Formula & Case & Functional & Remark & Result \\
\hline
(111)-oriented CoSi2 with a bare surface ending in the atomic planes Si, Co, Si & Co atom (in C4CoO4; bonded to 4 C, and to Si of the surface; Co-C 1.75 to 2.02 Å, Co-surface Si 2.28 Å) of reacted Co2(CO)8 (split into 2 × C4CoO4 (on Co and Si)), coverage = 0.91/nm2 & r²SCAN on r²SCAN+rVV10 geometries & other products may be lower & ground-state QTAIM charge of Co 0.38 e; Co Bader charge (core-hole state, incl. hole charge) 0.29 e; adsorbate Bader electron gain in the core-hole state (overstates charge transfer) 0.80 \\
bare Co(0001) slab & Co atom (in C10H8Co; bonded to 10 C, and to Co of the surface) of reacted CoCp2 (split into C10H8Co (on Co) and 2 × H (on Co)), coverage = 1.19/nm2 & r²SCAN on r²SCAN+rVV10 geometries & other products may be lower & ground-state QTAIM charge of Co 0.70 e; Co Bader charge (core-hole state, incl. hole charge) 0.58 e; ground-state spin moment localized on Co -0.29 μ_B; m_spin at the Co site (core hole present) -0.70 μ_B; adsorbate Bader electron gain in the core-hole state (overstates charge transfer) 1.11 \\